DFT results

formula  symmetry  method  result  experimental value
LuTiGe  P4/nmm  DFT (r2SCAN)  heat of formation -0.79 eV/atom  -
KTaO₃  Pnma  DFT (r2SCAN)  compression modulus 79 GPa  KTaO3 (Pm-3m): bulk modulus 230 GPa